BEEF-vdW on rev-vdW-DF2 geometries predicts that an ordered monolayer of the thiol C4H10S (R-SH → RS* + H*, R = butyl, H* on a surface anion) on bare rutile GeO2(110) (2.8 molecules per nm², 1 per cell) (remark: not checked against measurements; sensitive to the slab's thickness) has a reaction energy per molecule (from the uncoated surface and the gas, negative if favourable) of -1.32 eV.
optB88-vdW on rev-vdW-DF2 geometries predicts that an ordered monolayer of the alkyne C20H38 (R-C≡CH → RCC* + ½ H2, R = octadecyl) on clean platinum (111) surface (1-molecule cell, 3.75 molecules/nm²) (remark: not checked against measurements) has a reaction energy per molecule (from the uncoated surface and the gas, negative if favourable) of -3.19 eV.